Compound, Symmetry, Method, Result
monoclinic TiMn₄Ga, C2/m, r2SCAN meta-GGA, quadrupole coupling size (Ga) 10.9 MHz; highest NQR line (Ga) 5.76 MHz
alpha-barium hexafluorozirconate, -, r2SCAN meta-GGA, quadrupole coupling size (Zr) 34.5 MHz; highest NQR line (Zr) 9.29 MHz
orthorhombic ScNiRu, Imma, r2SCAN meta-GGA, quadrupole coupling size (Ni) 10.6 MHz; highest NQR line (Ni) 5.31 MHz; field gradient Vzz (Ru) -6.45 ×10²¹ V/m²; field gradient's asymmetry (Ru) 0.72; quadrupole coupling size (Ru) 71.7 MHz; highest NQR line (Ru) 19.9 MHz
Cu2OF2, Ibam, r2SCAN+U, quadrupole coupling size (O) 2.34 MHz; highest NQR line (O) 0.670 MHz; field gradient Vzz (F) 5.96 ×10²¹ V/m²; field gradient's asymmetry (F) 0.23
MnH2I2, C2/m, r2SCAN+U+rVV10, quadrupole coupling size (H) 0.225 MHz; highest NQR line (H) 0.169 MHz; field gradient Vzz (I) -4.56 ×10²¹ V/m²; field gradient's asymmetry (I) 0.04; quadrupole coupling size (I) 75.9 MHz; highest NQR line (I) 22.8 MHz
tetragonal Sr₂ZnTe₂F₂, P4̄m2, r2SCAN meta-GGA, quadrupole coupling size (Zn) 0.507 MHz; highest NQR line (Zn) 0.152 MHz; field gradient Vzz (Te) -26.2 ×10²¹ V/m²; field gradient's asymmetry (Te) 0.66
orthorhombic SbO₂(OH), Fdd2, r2SCAN meta-GGA, quadrupole coupling size (H) 0.279 MHz; highest NQR line (H) 0.216 MHz
monoclinic MgMnF₄, P2₁/c, r2SCAN+U, quadrupole coupling size (Mn) 29.8 MHz; highest NQR line (Mn) 8.90 MHz
ZrPtCu, I4mm, r2SCAN meta-GGA, quadrupole coupling size (Cu) 7.56 MHz; highest NQR line (Cu) 3.78 MHz
CuAu2Zn, P4/mmm, r2SCAN meta-GGA, quadrupole coupling size (Zn) 1.63 MHz; highest NQR line (Zn) 0.489 MHz
tetragonal CsRb₂TaPo₄, I4̄2m, r2SCAN+rVV10, quadrupole coupling size (Rb) 15.9 MHz; highest NQR line (Rb) 8.01 MHz; field gradient Vzz (Ta) -0.53 ×10²¹ V/m²; field gradient's asymmetry (Ta) 0.00; quadrupole coupling size (Ta) 40.9 MHz; highest NQR line (Ta) 8.77 MHz
orthorhombic GdMnB₄, Pbam, r2SCAN meta-GGA, quadrupole coupling size (Mn) 45.2 MHz; highest NQR line (Mn) 12.5 MHz